Computed values

r²SCAN predicts that an In atom (with a share of the trapped electrons; neighbours O at 2.11, 2.13 and 2.21 Å; nearest metal Zn at 2.53 Å; 1.99 Å from the defect) at an O vacancy (charge 0; the missing O was bonded to 1 In and 2 Zn; nearest metals In at 2.0 Å, Zn at 2.2 Å, Zn at 2.6 Å, Ga at 3.1 Å and Ga at 3.3 Å) in InGaZnO4 in a low-density amorphous state at 4.75 g/cm³ (remark: such values missed their lab check, which had only other elements; a learned potential made the glass; includes a lasting rearrangement of the glass; the sign means little, as η is near 1) has a quadrupole coupling C_Q of ¹¹⁵In of -445 MHz and a field-gradient asymmetry η of 0.90.
HSE06 on r²SCAN+rVV10 geometries predicts that a free-standing (100) slab of monoclinic (P21/c) HfO2 with 6 cation layers (in-plane lattice: relaxed, reference area: as cut, surfaces: bare) (remark: not checked against measurements; the k-mesh can miss a band edge) has an electron affinity (from the bulk band edge, mean of both faces) of 3.02 eV.
r²SCAN+rVV10 gives the reaction O-[C4H12NSi]* + Ru(acac)3 → O-Ru(acac)2* + [C4H12NSi]acac (Ru(acac)3 = tris(acetylacetonato)ruthenium) at a full inhibitor layer of bis(dimethylamino)dimethylsilane (bound by SiMe2(NMe2)2 + H* → SiC4H12N* + C2H7N; 0.7 per nm²) on methylated a-SiO2 (SiOCH model) with 2.8 Si-CH3 and 1.4 OH per nm² (A = 1.45 nm² per cell) (remark: not checked against measurements; one patch of a glass that a learned potential made; the slab may have a lower form) a reaction energy (from the separated reactants to the adsorbed products) of 0.10 eV and a reaction energy (from the separated reactants to the separated products) of 1.81 eV.
r²SCAN predicts that off-center Cl on Al's site in Al2Ca in Fd-3m has a relaxation volume (192-site supercell) of 13.2 Å³, a distance from the defect atom to the nearest Al atom of 2.54 Å, a displacement of the Cl defect atom from the center of its site of 0.86 Å and a Bader charge of the Cl defect atom of -1.00 e.
r²SCAN predicts that Hf_Ba in rhombohedral BaO3Ti (remark: the spin is unsure) has a unpaired electrons (charge +2) of 0.0 and a unpaired electrons (charge +1) of 1.
rev-vdW-DF2 gives CH3NCH2* → CH3NCH* + H* on the N-terminated ε-TaN(10-11) surface a C-H distance in the transition state (breaking bond) of 1.70 Å, a magnitude of the transition state's imaginary frequency (rigid slab) of 735 cm-1, a net Bader charge on the adsorbate in the transition state of -1.17 e and a zero-point correction to the forward barrier of -0.12 eV.
RPBE//rev-vdW-DF2 predicts that the migration of the cyclic ligand from Co(cyclo[CCHCHCHCH])* onto the Al/Co-terminated CoAl(110) surface, leaving a bare Co adatom (remark: this method puts whole depositions too far uphill; may include the slab's own magnetism; the program warned about an electronic state) has a reaction energy (each species adsorbed separately) of 0.69 eV.
r²SCAN-D4//ωB97X-D3(BJ) gives the gas-phase dissociative ionization e⁻ + AlMe2(NSi2H6) → AlMe2 + NSi2H6⁺ (rearranged) + 2 e⁻ (remark: not checked against measurements) a thermochemical threshold energy at 0 K of 10.69 eV.
r²SCAN gives zinc blende GaN with Lu on 50% of the cation sites (stress-free, one quasi-random Ga24Lu24N48 cell) (remark: not checked against measurements) an energy relative to the wurtzite phase of 105.9 meV per formula unit.
transition-state theory on r²SCAN+rVV10 predicts that a single copper adatom on Mo(110) whose surface layer is a quarter Sb (remark: not checked against measurements; a lower site may have been missed; the added element's arrangement is assumed; the prefactor is assumed, and may be tenfold off) has a rate per path of exchange with a surface atom (25 °C) of 390 s⁻¹, a rate per path of exchange with a surface atom (100 °C) of 38000 s⁻¹, a rate per path of exchange with a surface atom (250 °C) of 6.9e+06 s⁻¹ and a rate per path of exchange with a surface atom (400 °C) of 1.2e+08 s⁻¹.
r²SCAN gives an H atom (of a hydroxyl; nearest O at 0.971 and 2.12 Å; its O has Zn at 2.08 Å (which has 5 O), In at 2.27 Å (6 O), In at 2.32 Å (6 O)) at interstitial H (charge +1; as a hydroxyl; nearest metals Zn at 2.4 Å, In at 2.5 Å, In at 2.8 Å, Ga at 2.9 Å and Zn at 2.9 Å) in a-InGaZnO (In:Ga:Zn = 1:3:2) (remark: such values missed their lab check, which had only other elements; a learned potential made the glass) a quadrupole coupling C_Q of ²H of 0.286 MHz and a field-gradient asymmetry η of 0.04.
HSE06 at r²SCAN's lattice gives B on Si's site next to interstitial C in diamond cubic Si in Fd-3m (charge +1, C3v symmetry, local vibrational mode: the highest of 2, mainly a stretch of C-B) (remark: the structure may be metastable in r2SCAN) a harmonic wavenumber (64-site cell, one k-point) of 1433 cm-1.
DD-RSH-CAM gives Na_i in B4C in No. 8 a distance from the Na atom to its nearest neighbour, C (charge +1) of 1.91 Å.
harmonic transition-state theory on rev-vdW-DF2 predicts that the reaction CH3C(CH3)CH3* → CH3C(CH2)CH3* + H* on Ru(10-15) (remark: this method missed its lab check on barriers) has a log10 of the forward rate constant in s⁻¹ (200 °C) of 13.0, a log10 of the forward rate constant in s⁻¹ (300 °C) of 13.0, a log10 of the forward rate constant in s⁻¹ (400 °C) of 13.0 and a log10 of the backward rate constant in s⁻¹ (300 °C, per site at unit coverages) of 5.9.
r²SCAN+rVV10 predicts that the reaction N-H* + HfCp2Me2 → N-Hf(C5H5)Me2* + CpH (HfCp2Me2 = bis(cyclopentadienyl)dimethylhafnium) on AlN(0001) with every outermost Al atom capped, 75% by NH2 and 25% by NH3 (A = 1.00 nm² per cell) (remark: other bonds change too; the polar slab has an unscreened field) has a length of the new Hf-N bond in the product of 2.36 Å.
r²SCAN+rVV10 on rescaled PBEsol geometries predicts that the step along [010] on the (100) surface of Ir in Fm-3m (unreconstructed, one layer high, from the vicinal (701) surface with terraces 13.4 Å wide) (remark: such dipoles came out smaller than the few measured ones) has a step dipole moment per period (positive if it lowers the work function) of 0.298 D.
optB86b-vdW on r²SCAN geometries gives Li on Ni's site in NiAl in Pm-3m (remark: not checked against measurements) a solution energy (against bulk Li and bulk Ni) of 0.93 eV.
TASK gives an O dangling bond (backed by two Hf) near the interface of amorphous HfO2 on monolayer WSe2 (1.6 Å into the amorphous HfO2 from interface 1) (remark: one site in one model; shallow levels aren't counted) a stable charge across the gap of monolayer WSe2 of -1 e.
transition-state theory on rev-vdW-DF2//r²SCAN+rVV10 predicts that bis(tert-butylimido)bis(dimethylamido)molybdenum adsorbed on a full inhibitor layer of butylphosphonic acid (bound by BuPO3H2 → PC4H10O3* + ½ H2; 5.4 per nm²), less one molecule per cell, on bare (110) face of tungsten (1.48 nm² periodic slab, gas held at 10 Pa) (remark: not checked against measurements; the reference layer relaxed to a lower form; with estimated vibrations) has a log10 of the equilibrium fractional coverage by the intact molecule, ignoring reactions (250 °C) of -10.9.
PBE0-D3(BJ)//ωB97X-D3(BJ) gives gaseous H3PO4 (name: phosphoric acid) (remark: not checked against measurements) an adiabatic ionization energy of 10.35 eV.
PBEsol ΔSCF on r²SCAN geometries gives an Al atom (bonded to 8 Ti at 2.65 to 2.84 Å; in the electrode's outer plane) in a stack of Ti3AlC(001)/m-HfO2(001)/Ti3AlC(001) stack (remark: atoms' shifts narrowly missed their lab check; one small model of the interface; the stack's own moments are left out; the frozen core made Al's shifts 12% off in test molecules) a core-level Al 2p binding-energy shift (relative to the mean line inside the electrode) of -0.43 eV, an initial-state part of the Al 2p shift (relative to the mean line inside the electrode) of -0.30 eV and a final-state (screening) part of the Al 2p shift (relative to the mean line inside the electrode) of -0.13 eV.
LDA on r²SCAN+rVV10 geometries predicts that Hf0.5Zr0.5O2 (tetragonal, P42/nmc, (100) orientation) between the Ti-terminated (111) faces of two TiN electrodes shorted together (8 cation planes thick, ordered alloy, clamped to the polar phase's lattice, pseudocubic indices, fourfold axis in the plane along the polar phase's long axis, rock-salt TiN strained to fit the film, abrupt single-domain model) (remark: not checked against measurements; the reference film became distorted at an interface) has an energy relative to the same capacitor with a polar film of 33 meV per formula unit and a part of the energy relative to the polar capacitor that comes from the two interfaces and the field of -0.24 J/m².
ωB97M-V/SMD//B3LYP-D4 predicts that aqueous-phase oxidation of GeF3-H at the Ge-H bond by the HO2⁻ anion (3 additional explicit waters, etchant concentration 1 mol L⁻¹, via a stepwise oxidation mechanism, not the lowest route located) (remark: this method missed its lab check; rough, as a constrained structure stands in for a saddle; ωB97M-V's barriers for Ge and SiGe are far above those from measured etch rates) has a Gibbs energy barrier at 25 °C (largest rise from the reactants or any minimum reached first) of 121.7 kJ/mol.
r²SCAN gives Ru_In in bixbyite In2O3 in No. 206 (Wyckoff 8a site, 6-fold coordinated by O, mean neighbour distance 2.18 Å) a distance from the Ru atom to its nearest neighbour, O (charge +2) of 1.98 Å, a displacement of the Ru atom from the lattice site (charge +2) of 0.00 Å, a distance from the Ru atom to its nearest neighbour, O (charge +1) of 2.03 Å and a displacement of the Ru atom from the lattice site (charge +1) of 0.00 Å.